Calculated properties

Q: What does r2SCAN on r2SCAN+rVV10 geometries give for a surface Al atom (bonded to 3 N, and to I of the adsorbate; level with the adsorbate-free surface's top heavy atom) beside reacted SiH2I2 (split into H2ISi (on Al and N) and I (on Al)) on clean AlN(101̄0) (adsorbed at a surface density of 1.08 × 10¹⁴ per cm²) (remark: other products may be lower)?
A: The Bader charge of Al (ground state) is 2.37 e and the Bader charge of Al (with the core hole, counting its charge) is 2.39 e.